| Formula | Space group | Functional | Calculated min. direct gap [eV] |
|---|---|---|---|
| KMg₂Cd₂P₃ | R-3m | HSE | 1.02 |
| Li8Bi2O7 | C2/m | HSE | 4.22 |